Calculated properties

Within rev-vdW-DF2, solid Er(C11H24N3)(C5H5)2 (C11H24N3 has SMILES CC(C)[N-]C(=NC(C)(C)C)NC(C)C) (orthorhombic molecular crystal in Pbca with 8 formula units in the unit cell) is found to have a mean Er-N bond length of 2.275 Å, a mean Er-C bond length of 2.646 Å, a shortest intermolecular C-H contact of 2.68 Å, a shortest intermolecular H-H contact of 2.14 Å and a shortest intermolecular C-C contact of 3.49 Å.